First-principles data

| formula | space group | method | result |
|---|---|---|---|
| monoclinic Zn2Mg3Ca4 | C2/m | r2SCAN meta-GGA | abs. cross section per particle volume (small sphere in water, 400–700 nm) 32 μm²/μm³; abs. cross section per particle volume (small sphere in water, 700–1350 nm) 3.6 μm²/μm³ |
| Ni2Pd2Cu | Cmmm | r2SCAN meta-GGA | nearest-neighbour spacing d(Ni–Ni) 2.32 Å; minimum nickel–copper bond distance d_min 2.46 Å; minimum nickel–palladium bond distance d_min 2.61 Å |
| RuRhIn2 | Fm-3m | r2SCAN meta-GGA | intraband plasma frequency 5.42 eV; rms band velocity at the Fermi level 7.65 ×10⁵ m/s; bulk resistivity × electron mean free path 13.2 ×10⁻¹⁶ Ω m² |
| rhombohedral Zn7Ta6 | R-3m | r2SCAN meta-GGA | ε2^inter(3 eV) 15; ε2^inter(5 eV) 9.3 |
| tetragonal FeMg2Y2 | I4/mmm | r2SCAN meta-GGA | antiferromagnetic-to-paramagnetic transition temperature 538 K; mean-field transition temperature TMF 846 K; energy span of the magnon dispersion 324 meV |
| tetragonal ZrYLa2O | P4/mmm | r2SCAN+rVV10 | electronic DOS at the Fermi energy 0.64 per eV per atom |
| monoclinic InMg11La | C2/m | r2SCAN meta-GGA | Vzz(La) 3.79 ×10²¹ V/m²; quadrupole asymmetry parameter for lanthanum 0.31; La quadrupolar coupling magnitude 18.9 MHz; maximum lanthanum nuclear quadrupole resonance (NQR) frequency 4.01 MHz; Vzz(In) -3.83 ×10²¹ V/m²; quadrupole asymmetry parameter for indium 0.82 |
| orthorhombic ordered RhGe0.5Si0.5 | Pmn2_1 | r2SCAN meta-GGA | mean Bader charge on rhodium atoms -0.59 e; mean Bader charge on germanium atoms 0.39 e; mean Bader charge on silicon atoms 0.79 e |